Simulation summary

According to PBEsol+D3(BJ), a sheet of In3Ga3SeS2Te3 (remark: doubtful: it includes the strain energy of another functional's geometry) has an enthalpy of mixing from the two-dimensional end members InGaSeTe and InGaSTe of the same structure type of -1.211 meV/atom.
At the PET-MAD-S 1.6 (machine-learned potential) level, a sheet of In4Ga4SeS3Te4 (remark: doubtful: the cell and its end members may not have kept one structure) shows an enthalpy of mixing from the two-dimensional end members InGaSeTe and InGaSTe of the same structure type of -0.210 meV/atom.
According to HSE06, an isolated sheet of In3Ga3Se2STe3 (remark: doubtful: it includes the strain energy of another functional's geometry) has an enthalpy of mixing from the two-dimensional end members InGaSeTe and InGaSTe of the same structure type of -2.021 meV/atom.